{"formula": "F₆FeTl", "sg": "P-31c", "xc": "HSE06", "max. abs. magnetic moment per Fe atom (within atomic spheres) [Bohr magnetons]": 4.13}
{"formula": "Zr4Al11Si", "sg": "Pmmm", "xc": "r²SCAN", "reflectance at 450 nm [%]": 54, "reflectance at 550 nm [%]": 59, "reflectance at 633 nm [%]": 59, "reflectance at 650 nm [%]": 58}
{"formula": "Ba₂BiCu₂S₅", "sg": "C2/m", "xc": "r²SCAN", "Drude plasma energy ħΩ_p [eV]": 1.32, "root-mean-square Fermi velocity [×10⁵ m/s]": 1.93, "ρ_0 × λ [×10⁻¹⁶ Ω m²]": 56.9, "smallest principal plasma frequency [eV]": 0.43, "maximum Drude plasma frequency [eV]": 2.04, "resistivity–mean free path product along the best axis [×10⁻¹⁶ Ω m²]": 24.5}
{"formula": "CoC₆N₆H₃", "sg": "P-31m", "xc": "r²SCAN", "B_0 [GPa]": 54}